Calculated properties

CsRbK2Pt2Te4 (C2), +1% biaxial strain in the (010) plane by GLLB-SC → theoretical band gap 1.70 eV
C3I3N3 (R-3c), P = 1.5 GPa by HSE06+D3 → theoretical band gap 3.55 eV
InAs7O12 (P1) by r2SCAN+D3(BJ) → theoretical band gap 2.79 eV
RhNi2Cu2Al5 (P4mm), (001) plane strained biaxially by +0.5% by HSE12s → theoretical band gap 0.00 eV
ZnSnSe3 (R-3) by HLE17 → theoretical band gap 0.71 eV
HfScCu2Si2 (P21/m) by PBEsol → theoretical band gap 0.00 eV
Mn2Ge (P63/mmc), ↑↓↑↓ spin stacking of (11-20) planes by HSE06 → theoretical band gap 0.00 eV
PdNi6Si4 (P3m1) by r2SCAN-L → theoretical band gap 0.00 eV